First-principles data

Ca$_3$Au$_4$Sn (space group R$\bar{3}$m, No. 166); DFT-r2SCAN; tin electric field gradient (V$_{zz}$) 3.37 ×10²¹ V/m²; η$_Q$(Sn) 0.00
Ba$_2$UO$_2$(PO$_4$)$_2$ (space group P$\bar{1}$, No. 2); DFT-r2SCAN; uranium electric field gradient (V$_{zz}$) 81.7 ×10²¹ V/m²; η$_Q$(U) 0.31
ScP$_2$O$_7$ (space group P2$_1$, No. 4); DFT-r2SCAN; scandium electric field gradient (V$_{zz}$) -1.16 ×10²¹ V/m²; η$_Q$(Sc) 0.88; abs(C$_Q$) for Sc 6.15 MHz; Sc NQR frequency ν$_{NQR}$ (highest line) 1.21 MHz
Sr3CdPdO6 (space group R-3c); DFT-r2SCAN; strontium electric field gradient (V$_{zz}$) -4.83 ×10²¹ V/m²; η$_Q$(Sr) 0.55; abs(C$_Q$) for Sr 35.6 MHz; Sr NQR frequency ν$_{NQR}$ (highest line) 5.78 MHz; cadmium electric field gradient (V$_{zz}$) -9.92 ×10²¹ V/m²; η$_Q$(Cd) 0.00
LaMg$_9$Pd$_3$ (space group C2/m, No. 12); DFT-r2SCAN; lanthanum electric field gradient (V$_{zz}$) 6.73 ×10²¹ V/m²; η$_Q$(La) 0.06; abs(C$_Q$) for La 33.5 MHz; La NQR frequency ν$_{NQR}$ (highest line) 7.18 MHz
olivine-type Na$_2$BeF$_4$; DFT-r2SCAN; beryllium electric field gradient (V$_{zz}$) 0.075 ×10²¹ V/m²; η$_Q$(Be) 0.82; abs(C$_Q$) for Be 0.096 MHz; Be NQR frequency ν$_{NQR}$ (highest line) 0.053 MHz
Cs2AuF6 (space group C2/m); DFT-r2SCAN; cesium electric field gradient (V$_{zz}$) -1.61 ×10²¹ V/m²; η$_Q$(Cs) 0.26; abs(C$_Q$) for Cs 0.134 MHz; Cs NQR frequency ν$_{NQR}$ (highest line) 0.028 MHz
LuNi5 (space group P6/mmm); DFT-r2SCAN; lutetium electric field gradient (V$_{zz}$) 17.1 ×10²¹ V/m²; η$_Q$(Lu) 0.00; abs(C$_Q$) for Lu 1442 MHz; Lu NQR frequency ν$_{NQR}$ (highest line) 309 MHz
Ti$_2$VCo$_3$ (space group P$\bar{3}$m1, No. 164); DFT-r2SCAN; titanium electric field gradient (V$_{zz}$) 0.29 ×10²¹ V/m²; η$_Q$(Ti) 0.00; abs(C$_Q$) for Ti 1.71 MHz; Ti NQR frequency ν$_{NQR}$ (highest line) 0.366 MHz; vanadium electric field gradient (V$_{zz}$) -0.43 ×10²¹ V/m²; η$_Q$(V) 0.00
huntite CaMg$_3$(CO$_3$)$_4$; DFT-r2SCAN; calcium electric field gradient (V$_{zz}$) -1.85 ×10²¹ V/m²; η$_Q$(Ca) 0.00; abs(C$_Q$) for Ca 1.82 MHz; Ca NQR frequency ν$_{NQR}$ (highest line) 0.391 MHz; magnesium electric field gradient (V$_{zz}$) -0.33 ×10²¹ V/m²; η$_Q$(Mg) 0.87
ZrNiAu (space group I4mm); DFT-r2SCAN; zirconium electric field gradient (V$_{zz}$) 0.63 ×10²¹ V/m²; η$_Q$(Zr) 0.00; abs(C$_Q$) for Zr 2.67 MHz; Zr NQR frequency ν$_{NQR}$ (highest line) 0.802 MHz; nickel electric field gradient (V$_{zz}$) -3.13 ×10²¹ V/m²; η$_Q$(Ni) 0.00
RbK₂PuO₅ (space group Immm); r²SCAN+U; rubidium electric field gradient (V$_{zz}$) 8.09 ×10²¹ V/m²; η$_Q$(Rb) 0.20; abs(C$_Q$) for Rb 26.1 MHz; Rb NQR frequency ν$_{NQR}$ (highest line) 13.1 MHz; potassium electric field gradient (V$_{zz}$) -2.63 ×10²¹ V/m²; η$_Q$(K) 0.29
NaCoPaO$_4$ (space group Imma, No. 74); r²SCAN+U; sodium electric field gradient (V$_{zz}$) 0.71 ×10²¹ V/m²; η$_Q$(Na) 0.45; abs(C$_Q$) for Na 1.80 MHz; Na NQR frequency ν$_{NQR}$ (highest line) 0.928 MHz; cobalt electric field gradient (V$_{zz}$) 7.79 ×10²¹ V/m²; η$_Q$(Co) 0.94
LaPt$_2$ZnGa (space group I$\bar{4}$m2, No. 119); DFT-r2SCAN; lanthanum electric field gradient (V$_{zz}$) 11.0 ×10²¹ V/m²; η$_Q$(La) 0.00; abs(C$_Q$) for La 54.6 MHz; La NQR frequency ν$_{NQR}$ (highest line) 11.7 MHz; zinc electric field gradient (V$_{zz}$) -0.08 ×10²¹ V/m²; η$_Q$(Zn) 0.00
Sc$_4$RhBi (space group P2$_1$/m, No. 11); DFT-r2SCAN; rhodium electric field gradient (V$_{zz}$) -6.77 ×10²¹ V/m²; η$_Q$(Rh) 0.81; bismuth electric field gradient (V$_{zz}$) 35.1 ×10²¹ V/m²; η$_Q$(Bi) 0.14; abs(C$_Q$) for Bi 358 MHz; Bi NQR frequency ν$_{NQR}$ (highest line) 59.5 MHz
Y2Pt4InAl3 (space group P-4m2); DFT-r2SCAN; yttrium electric field gradient (V$_{zz}$) 6.05 ×10²¹ V/m²; η$_Q$(Y) 0.08; indium electric field gradient (V$_{zz}$) -4.42 ×10²¹ V/m²; η$_Q$(In) 0.00; abs(C$_Q$) for In 82.6 MHz; In NQR frequency ν$_{NQR}$ (highest line) 13.8 MHz
ScNi4Ga8 (space group I4/mmm); DFT-r2SCAN; scandium electric field gradient (V$_{zz}$) 1.68 ×10²¹ V/m²; η$_Q$(Sc) 0.00; abs(C$_Q$) for Sc 8.93 MHz; Sc NQR frequency ν$_{NQR}$ (highest line) 1.91 MHz; nickel electric field gradient (V$_{zz}$) -2.74 ×10²¹ V/m²; η$_Q$(Ni) 0.10
BaRh12B6 (space group R-3m); DFT-r2SCAN; barium electric field gradient (V$_{zz}$) 2.17 ×10²¹ V/m²; η$_Q$(Ba) 0.00; abs(C$_Q$) for Ba 12.4 MHz; Ba NQR frequency ν$_{NQR}$ (highest line) 6.20 MHz; boron electric field gradient (V$_{zz}$) 0.54 ×10²¹ V/m²; η$_Q$(B) 0.67
Ti4AlSnC2 (space group P-6m2); DFT-r2SCAN; carbon electric field gradient (V$_{zz}$) 0.20 ×10²¹ V/m²; η$_Q$(C) 0.00
Y2Sc3Pd4Si6 (space group Immm); DFT-r2SCAN; yttrium electric field gradient (V$_{zz}$) -0.56 ×10²¹ V/m²; η$_Q$(Y) 0.64; palladium electric field gradient (V$_{zz}$) 7.92 ×10²¹ V/m²; η$_Q$(Pd) 0.52; abs(C$_Q$) for Pd 126 MHz; Pd NQR frequency ν$_{NQR}$ (highest line) 36.2 MHz
V$_3$Zn$_2$C (space group P4$_1$32, No. 213); DFT-r2SCAN; vanadium electric field gradient (V$_{zz}$) 8.99 ×10²¹ V/m²; η$_Q$(V) 0.86; abs(C$_Q$) for V 11.3 MHz; V NQR frequency ν$_{NQR}$ (highest line) 2.23 MHz; zinc electric field gradient (V$_{zz}$) -2.21 ×10²¹ V/m²; η$_Q$(Zn) 0.00
FrHBrCl (space group Pm); r²SCAN+rVV10; bromine electric field gradient (V$_{zz}$) 15.6 ×10²¹ V/m²; η$_Q$(Br) 0.06; abs(C$_Q$) for Br 117 MHz; Br NQR frequency ν$_{NQR}$ (highest line) 58.3 MHz; chlorine electric field gradient (V$_{zz}$) 19.3 ×10²¹ V/m²; η$_Q$(Cl) 0.06
Nb2CSe (space group P63/mmc); DFT-r2SCAN; selenium electric field gradient (V$_{zz}$) 8.60 ×10²¹ V/m²; η$_Q$(Se) 0.00
12R-PbI$_2$; r²SCAN+rVV10; lead electric field gradient (V$_{zz}$) 1.43 ×10²¹ V/m²; η$_Q$(Pb) 0.00